formula & symmetry & case & method & remark & result \\
\hline
amorphous In-Ga-Zn oxide (In:Ga:Zn = 4:2:3) & - & O atom (bonded to 2 In and 1 Zn; 2.77 Å from the defect) at an O vacancy holding one H (charge -1; as H on metal; the missing O was bonded to 2 In and 2 Zn; nearest metals Zn at 1.8 Å, Zn at 1.9 Å, In at 2.1 Å, In at 2.5 Å and Zn at 3.6 Å) & DFT-r2SCAN & not checked against measurements; a learned potential made the glass; it may ionize in a larger cell; metals trap two of the electrons, and in HSE06 such forms are almost never as stable as charge +1; without the cell's charged background, about 0.2 eV higher per unit of positive charge; with the core hole its sign may differ & initial-state O 1s core-level binding energy shift relative to the O average in the defect-free film -0.16 eV; initial-state oxygen 1s core-electron binding energy minus that of the same atom without the defect 0.28 eV \\
low-density amorphous InGaZnO4 (5.53 g/cm³) & - & Ga atom (bonded to 4 O at 1.82 to 1.91 Å), melt-quench model no. 4, without defects & LAK on r²SCAN geometries & such values missed their lab check; a learned potential made the glass & ⁷¹Ga NMR quadrupolar coupling parameter C_Q -18.5 MHz \\
beta-Ga2O3 & - & vacancy-germanium pair (V_{Ga}–Ge_{Ga}), lowest formation energy configuration for each q & DFT-r2SCAN & the supercell may bias an open shell's anisotropy; not checked against measurements & lowest eigenvalue of the elastic dipole tensor in charge state 0 (positive for lattice expansion) -18.2 eV; middle principal value of the elastic dipole tensor Pij at q = 0 (positive = expands the crystal) -6.4 eV; maximum eigenvalue of the elastic dipole tensor Pij for q = 0 (positive = expansive) 1.9 eV \\
pristine NiAl (110) facet & - & surface Al atom (bonded to 6 Ni and 2 Al, and to Ga of the adsorbate; 0.2 Å above the adsorbate-free surface's top heavy atom) beside intact adsorbed GaEt3, θ = 1.08 nm⁻² & RPBE ΔSCF on r²SCAN+rVV10 geometries & its lab check passed, but had no case like this; its calibration, in a metal, may not carry over; at best metastable, as a reacted form is lower & binding energy Eb of the aluminum 2p3/2 level with respect to the Fermi energy after calibration to one experimental line 72.85 eV \\
amorphous oxide with a metal composition of In:Ga:Zn = 5:1:3 & - & In atom (neighbours O at 2.05, 2.12 and 2.16 Å; H at 1.71 and 2.39 Å; nearest metal Zn at 2.99 Å; 1.71 Å from the defect) at an O vacancy holding two H (charge 0; as two H on metals; the missing O was bonded to 3 In and 1 Ga; nearest metals Ga at 1.9 Å, In at 2.3 Å, In at 2.3 Å, In at 2.4 Å and In at 3.5 Å) & LAK on r²SCAN geometries & such values missed their lab check, which had only other elements; a learned potential made the glass & C_Q(¹¹⁵In) -437 MHz; quadrupolar asymmetry parameter ηQ 0.65 \\
CaPtGe & Pnma, no. 62 & r2SCAN cell and atomic positions, with c > a > b & r²SCAN + SOC & - & ρλ along the a axis at constant λ 25.2 ×10⁻¹⁶ Ω m²; resistivity–mean free path product for transport along b, constant-λ approximation 13.7 ×10⁻¹⁶ Ω m²; c-axis ρ₀λ figure of merit in the constant-mean-free-path approximation 21.0 ×10⁻¹⁶ Ω m²; ρλ product (constant mean free path, from the direction-averaged conductivity) 18.7 ×10⁻¹⁶ Ω m² \\
HO2 adsorption complex on clean Cu(111) & - & intact molecule, surface coverage 1.14 nm^-2 & r²SCAN+rVV10 & at best metastable, as a reacted form is lower in r2SCAN+rVV10 & Q_Bader(adsorbate), net -0.66 e; work function shift upon adsorption -0.23 eV; absolute Hirshfeld spin moment of the adsorbate 0.00 Bohr magnetons \\
gas-phase reaction Zr(NMe2)3(OAc) → Zr(NMe2)3 + OAc & - & - & a collision-limit estimate on ωB97M-V//PBE0-D3(BJ) & not checked against measurements; the functionals disagree widely & upper-limit estimate of log10(k∞ / s⁻¹) at T = 200 °C -41.9; upper-limit estimate of log10(k∞ / s⁻¹) at T = 300 °C -31.1; upper-limit estimate of log10(k∞ / s⁻¹) at T = 400 °C -23.6 \\